a test of r²SCAN+rVV10's magnetic order (no splitting calculated) predicts that ReCl5 (C222_1) has a mean altermagnetic splitting in HSE06 of 0.000 eV.
a study of an altermagnet's splitting in HSE06 (with r²SCAN's k-mesh correction) gives MnVO(AsO4) (C2/c) (remark: from a coarse k-mesh) a mean altermagnetic splitting in HSE06 of 0.065 eV.
a study of an altermagnet's splitting in HSE06 (with r²SCAN+U's k-mesh correction) predicts that MnFeVO5 (C2/c) (remark: from a coarse k-mesh) has a mean altermagnetic splitting in HSE06 of 0.125 eV.
a study of an altermagnet's splitting in HSE06 (with r²SCAN+U's k-mesh correction) predicts that NiTiO2F2 (I4_1md) (remark: from a coarse k-mesh) has a mean altermagnetic splitting in HSE06 of 0.080 eV.
a test of r²SCAN's magnetic order (no splitting calculated) gives LiAgFeF6 (Pc) a mean altermagnetic splitting in HSE06 of 0.000 eV.
a study of an altermagnet's splitting in HSE06 (with r²SCAN+U+rVV10's k-mesh correction) predicts that Fe2CrBr6 (P21/c) (remark: from a coarse k-mesh) has a mean altermagnetic splitting in HSE06 of 0.012 eV.
a study of an altermagnet's splitting in HSE06 (with r²SCAN+rVV10's k-mesh correction) gives AgFeF5 (C2/c) a mean altermagnetic splitting in HSE06 of 0.022 eV.
a study of an altermagnet's splitting in HSE06 (with r²SCAN+rVV10's k-mesh correction) gives MnSeO3 (Pnma) (remark: from a coarse k-mesh) a mean altermagnetic splitting in HSE06 of 0.007 eV.
a study of an altermagnet's splitting in HSE06 (with r²SCAN+U's k-mesh correction) predicts that Fe4PdF15 (C2) (remark: from a coarse k-mesh) has a mean altermagnetic splitting in HSE06 of 0.102 eV.
a test of r²SCAN+U's magnetic order (no splitting calculated) predicts that LiCrO2 (Fd-3m) has a mean altermagnetic splitting in HSE06 of 0.000 eV.
a study of an altermagnet's splitting in HSE06 (with r²SCAN+U's k-mesh correction) predicts that CrVO(PO4) (C2/c) (remark: from a coarse k-mesh) has a mean altermagnetic splitting in HSE06 of 0.064 eV.
a test of r²SCAN's magnetic order (no splitting calculated) predicts that K2NaCuF6 (Fm-3m) has a mean altermagnetic splitting in HSE06 of 0.000 eV.
a test of r²SCAN+U's magnetic order (no splitting calculated) gives Li3NiFe2F12 (I41md) a mean altermagnetic splitting in HSE06 of 0.000 eV.
a test of r²SCAN+U+rVV10's magnetic order (no splitting calculated) predicts that Tl2CrBr4 (P4/mmm) has a mean altermagnetic splitting in HSE06 of 0.000 eV.
a study of an altermagnet's splitting in HSE06 (with r²SCAN's k-mesh correction) gives LiCuFe2S4 (Fmm2) a mean altermagnetic splitting in HSE06 of 0.099 eV.
a test of r²SCAN's magnetic order (no splitting calculated) predicts that RbCuCoF6 (Cc) has a mean altermagnetic splitting in HSE06 of 0.000 eV.
a study of an altermagnet's splitting in HSE06 (with r²SCAN's k-mesh correction) gives CuMnSeI (I2_12_12_1) (remark: from a coarse k-mesh) a mean altermagnetic splitting in HSE06 of 0.091 eV.
a study of an altermagnet's splitting in HSE06 (with r²SCAN+rVV10's k-mesh correction) predicts that Cs2CoMn2Te4 (P4_222) (remark: from a coarse k-mesh) has a mean altermagnetic splitting in HSE06 of 0.026 eV.
a test of r²SCAN+rVV10's magnetic order (no splitting calculated) predicts that AlRuO4 (C2/m) has a mean altermagnetic splitting in HSE06 of 0.000 eV.
a study of an altermagnet's splitting in HSE06 (with r²SCAN+U's k-mesh correction) predicts that spinel ZnMn2O4 (remark: from a coarse k-mesh) has a mean altermagnetic splitting in HSE06 of 0.079 eV.
a study of an altermagnet's splitting in HSE06 (with r²SCAN's k-mesh correction) predicts that Li2MnTeSe (I2_12_12_1) (remark: from a coarse k-mesh) has a mean altermagnetic splitting in HSE06 of 0.080 eV.
a study of an altermagnet's splitting in HSE06 (with r²SCAN+U's k-mesh correction) gives Ni2PtO4 (Cmmm) (remark: from a coarse k-mesh) a mean altermagnetic splitting in HSE06 of 0.088 eV.
a study of an altermagnet's splitting in HSE06 (with r²SCAN+U's k-mesh correction) gives NaFeO2 (Pna2_1) a mean altermagnetic splitting in HSE06 of 0.026 eV.
a test of r²SCAN+U+rVV10's magnetic order (no splitting calculated) predicts that CsMnI3 (P6_3/mmc) has a mean altermagnetic splitting in HSE06 of 0.000 eV.
a study of an altermagnet's splitting in HSE06 (with r²SCAN+U's k-mesh correction) predicts that MnCl2 (P4_2/mnm) has a mean altermagnetic splitting in HSE06 of 0.123 eV.
a study of an altermagnet's splitting in HSE06 (with r²SCAN+U's k-mesh correction) gives LiCr2F6 (P4_2nm) a mean altermagnetic splitting in HSE06 of 0.008 eV.
a study of an altermagnet's splitting in HSE06 (with r²SCAN's k-mesh correction) predicts that Sr2GdRuO6 (P2_1/c) has a mean altermagnetic splitting in HSE06 of 0.018 eV.
a study of an altermagnet's splitting in HSE06 (with r²SCAN's k-mesh correction) predicts that NaMoF4 (P2_1/c) has a mean altermagnetic splitting in HSE06 of 0.015 eV.
a test of r²SCAN's magnetic order (no splitting calculated) gives BaNiF4 (Cmc21) a mean altermagnetic splitting in HSE06 of 0.000 eV.
a test of r²SCAN's magnetic order (no splitting calculated) predicts that SrInCrO4 (Pnma) has a mean altermagnetic splitting in HSE06 of 0.000 eV.
a test of r²SCAN+rVV10's magnetic order (no splitting calculated) predicts that double perovskite Ba2YRuO6 has a mean altermagnetic splitting in HSE06 of 0.000 eV.
a test of r²SCAN+rVV10's magnetic order (no splitting calculated) gives MnF4 (Fdd2) a mean altermagnetic splitting in HSE06 of 0.000 eV.